| Crystal | Space group | Method | Result |
|---|---|---|---|
| AgMn2S4 | Fd-3m | DFT (r2SCAN) | on-site magnetic moment m_Ag -0.07 Bohr magnetons; on-site magnetic moment m_Mn 3.57 Bohr magnetons; on-site magnetic moment m_S -0.13 Bohr magnetons |
| Ba3Sr3PuO8 | R-3m | DFT (r2SCAN) | on-site magnetic moment m_Pu 3.57 Bohr magnetons |
| Ac2FePuO8 | P-1 | r2SCAN+U | on-site magnetic moment m_Fe 2.57 Bohr magnetons; on-site magnetic moment m_Pu 1.03 Bohr magnetons |
| NaTlUSe3 | P2_1/m | r2SCAN+rVV10 | on-site magnetic moment m_U 1.98 Bohr magnetons |
| Ni8Pt | I4/mmm | DFT (r2SCAN) | on-site magnetic moment m_Pt 0.33 Bohr magnetons |
| RbCuRuCl6 | C2 | r2SCAN+rVV10 | on-site magnetic moment m_Cu 0.50 Bohr magnetons; on-site magnetic moment m_Ru 0.83 Bohr magnetons |
| CeScI4 | P2/m | r2SCAN+rVV10 | on-site magnetic moment m_Ce 1.49 Bohr magnetons; on-site magnetic moment m_Sc 0.69 Bohr magnetons |
| Ca5Zn2 | C2/c | DFT (r2SCAN) | on-site magnetic moment m_Zn 0.06 Bohr magnetons |